Simulation summary

| formula | case | method | remark | result |
|---|---|---|---|---|
| trivalent silicon defect bonded to three carbon atoms near the interface of SiO2 on the polar faces of 4H-SiC | 0.8 Å into the 4H-SiC from interface 1, the Si face, (0001), of 4H-SiC against SiO2, total charge +1, reaction: Si-H + H in a bond of the channel → bare Si + H2 | HSE06 | one path at one site in one model; the H2 is bound to the site; an end point may not be fully relaxed; this method missed its lab check | energy of the initial state relative to the neutral dangling bond alone, H2 in the gas and a hole at the valence edge of 4H-SiC -1.01 eV; energy of the transition state relative to the neutral dangling bond alone, H2 in the gas and a hole at the valence edge of 4H-SiC -0.49 eV; energy of the final state relative to the neutral dangling bond alone, H2 in the gas and a hole at the valence edge of 4H-SiC -1.41 eV |
| C dangling bond back-bonded to three Si atoms near the Al2O3/4H-SiC(0001) interface | 0.9 Å into the 4H-SiC from interface 2, the C face, (000-1), of 4H-SiC against Al2O3, total charge +1, reaction: among the atoms of C-H + H in a bond of the channel, a step that breaks C-Si, C-H and Al-H and forms C-H and C-Al | HSE06 | one path at one site in one model; the reactants have a lower arrangement; this method missed its lab check | energy of the initial state relative to the neutral dangling bond alone, H2 in the gas and a hole at the valence edge of 4H-SiC -2.65 eV |